Calculated properties

According to r²SCAN ΔSCF with a full core hole, the strained H₃C-Si(NH)-O-Si(O)-OH dimer (ε = +1.5%) has a ΔBE(N 1s) of -1.54 eV and a Si 2p binding energy shift of the right atom of 2.28 eV. At the Quantum ESPRESSO (PBE, equivalent core) level, the HO–Si–O–Si–CN dimer under +0.5% strain shows a ΔBE(N 1s) of -1.30 eV, a Si 2p core-level shift of the left atom of 1.63 eV and a Si 2p binding energy shift of the right atom of 1.62 eV. According to Quantum ESPRESSO (PBE, equivalent core), the H-Si-NH-Si(O)(O)-SH dimer structure at a strain of −1% has a ΔBE(N 1s) of -0.13 eV. At the VASP (PBE, half hole) level, HS–Si(O)–NH–Si–CN dimers at +0.5% strain shows a ΔBE(N 1s) of -0.83 eV and a Si 2p binding energy shift of the right atom of 1.24 eV. At the VASP (PBE, half hole) level, the −1%-strained HCC–Si(NH)–O–Si–Cl dimer structure shows a ΔBE(N 1s) of -1.37 eV and a Si 2p binding energy shift of the right atom of 1.70 eV. At the VASP (PBE, half hole) level, a surface with H-Si-O-Si(CH₂)(NH)-OCH₃ dimer units shows a ΔBE(N 1s) of -1.41 eV and a Si 2p binding energy shift of the right atom of 2.51 eV. According to VASP (PBE, initial state), the dimerized surface with H–Si(NH)–O–Si(O)–OCH₃ bonding has a ΔBE(N 1s) of -0.79 eV and a Si 2p binding energy shift of the right atom of 0.90 eV. According to VASP (PBE, initial state), the Si(NH)–O–Si dimer capped with H (left) and OH (right) at a strain of +0.5% has a ΔBE(N 1s) of -0.48 eV and a Si 2p binding energy shift of the right atom of 0.90 eV. According to VASP (PBE, half hole), the O-bridged dimer structure H₂N-Si-O-Si-CH₃ has a ΔBE(N 1s) of 0.09 eV and a Si 2p core-level shift of the left atom of 1.46 eV. According to Quantum ESPRESSO (PBE, equivalent core), the NC–Si–NH–Si(NH)–F surface dimer under −1% strain has a ΔBE(N 1s) of -1.16 eV and a Si 2p core-level shift of the left atom of 1.41 eV. According to Quantum ESPRESSO (PBE, equivalent core), the Si(O)–O–Si dimer capped with H (left) and CN (right) at a strain of +1% has a ΔBE(N 1s) of -1.43 eV and a Si 2p core-level shift of the left atom of 1.52 eV.